First-principles data

formula & space group & case & theory & remark & result \\
\hline
(110) tetragonal Pb$_{2}$SSe surface & P4/nmm & slab thickness = 12.3 Å & PET-OMat-S (machine-learned potential) & - & surface formation energy 0.12 J/m² \\
rhombohedral GST-124 & R3m & free-standing 2D crystal, 2 ML & r2SCAN+rVV10 & doubtful & electron affinity χ 5.16 eV \\
tetragonal BeZn$_{3}$Se$_{4}$ & I-42m & Ga substituting for Be, substituted fraction x = 1/4 & DFT-PBEsol & - & energy of substitution 1.66 eV \\
CoTeO3 & Pnma & - & PBE0 & not the ground state & maximum atom-resolved spin moment 2.710 μ_B \\
trigonal Mg$_{6}$PtIn$_{2}$ & P31m & Ga substituting for In, substituted fraction x = 1/12 & DFT (r2SCAN) & - & a-axis lattice constant 8.004 Å; cell length c 3.396 Å; avg. dopant–NN distance (11 neighbors) 3.054 Å; relative variation of the volume per atom -0.810 % \\
BaMnN$_{3}$ & - & (100)-cut slab, thickness: approx. 8 Å, indexing: ordered cell, substitution: Re for outermost Mn & DFT (r2SCAN) & - & work function Φ 4.05 eV \\
tetragonal TiMn$_{2}$Al & P4/mmm & neutral Al vacancy, supercell size: 32 atoms & DFT-PBEsol & - & density of states within about 0.4 eV of the Fermi energy 0.772 states/eV per atom; spin polarization near E$_{F}$ -46.38 %; net spin magnetic moment per cell 24.97 μ_B; maximum atom-resolved spin moment 1.993 μ_B \\
VCl3 & C2/m & sheet, 2 layers & r2SCAN+D3(BJ) & - & maximum atom-resolved spin moment 1.814 μ_B \\
Ti4Cu3Al & P4mm & neutral Cu vacancy (site 3 of 3), 32-atom cell & r2SCAN+D3(BJ)-ATM & - & density of states within about 0.4 eV of the Fermi energy 0.535 states/eV per atom \\
(010) monoclinic K$_{2}$SrZn$_{2}$S$_{4}$ surface & C2/m & slab thickness = 8.0 Å & hybrid DFT (HSE06) & - & electron affinity χ 2.50 eV \\
tetragonal VWIr$_{2}$ & P4/mmm & - & DFT-PBEsol & - & density of states within about 0.4 eV of the Fermi energy 0.798 states/eV per atom \\
(010) orthorhombic TaCo$_{6}$Al$_{5}$ surface & Cmmm & slab thickness = 18.3 Å & DFT (r2SCAN) & - & total magnetic moment per atom 0.27 μB/atom \\
rhombohedral In$_{3}$Al$_{2}$N$_{4}$As & R3m & - & DFT (r2SCAN) & - & mean atomic volume 15.7 Å^3/atom \\
Fe3Co3Ni & I4mm & (110) surface, 8.7 Å film & DFT (r2SCAN) & - & density of states within about 0.2 eV of the Fermi energy 0.737 states/eV per atom; spin polarization near E$_{F}$ -66.24 %; maximum atom-resolved spin moment 3.203 μ_B \\
cubic AgNi$_{4}$Sn & F-43m & - & PBEsol+DMFT & - & calculated energy gap 0.00 eV \\
orthorhombic Sr$_{2}$Ag & Pnma & - & vdW-DF3-opt1 & - & density of states within about 0.4 eV of the Fermi energy 0.802 states/eV per atom \\